DFT results

Q: What does r2SCAN meta-GGA give for SnZn$_2$GeN$_4$ [Pmn2$_1$]?
A: The rigidity modulus is 85 GPa and the Young's modulus of elasticity is 217 GPa.

Task: estimate the r2SCAN meta-GGA result for the (100) surface of Li2Tl2GeTe4 [Fmm2].
Answer: surface energy per unit area 0.1 J/m²

Task: estimate the r2SCAN meta-GGA result for Hf3WN6 [Cmc21].
Answer: r2SCAN phonon thermal conductivity in the a direction at 300 K from Boltzmann transport theory 6.48 W/m-K, b-axis lattice thermal conductivity at 300 K from the Boltzmann transport equation with r2SCAN 4.14 W/m-K, r2SCAN BTE lattice thermal conductivity along c at 300 K 7.21 W/m-K, phonon MFP at 50% of cumulative κ$_L$ at 300 K from the Boltzmann transport equation with r2SCAN 40.0 nm, Tr(κ$_L$)/3 of the isotopically pure material at 300 K (BTE, r2SCAN functional) 5.96 W/m-K and proportion of heat-carrying phonon scattering due to four-phonon interactions in an r2SCAN BTE calculation at 300 K 4.0 %

Task: estimate the r2SCAN meta-GGA result for CaBiTaO$_5$ (calcium bismuth tantalum oxide) [Pbca].
Answer: crystal density 7.38 g/cm³, E$_{compound}$ − E$_{competing}$ phases 30 meV atom⁻¹ and atomisation energy per atom 5.99 eV/atom

Q: What does r2SCAN meta-GGA give for Fe$_2$Pd$_5$ intermetallic [C2/c]?
A: The magnetic moment per atom is 1.2 μ_B/atom.

Q: What does r2SCAN, at 300 K with vibrations give for Ga$_2$ZnO$_4$ spinel?
A: The V(300 K) from r2SCAN with phonon contributions is 10.43 Å³ per atom.

Task: estimate the HSE06 hybrid DFT result for HgCu$_2$GeTe$_2$Se$_2$ [C2].
Answer: calculated band-gap energy 0.4 eV

Q: What does HSE06 hybrid DFT give for InGeS$_3$ [R$\bar{3}$]?
A: The calculated band-gap energy is 2.0 eV.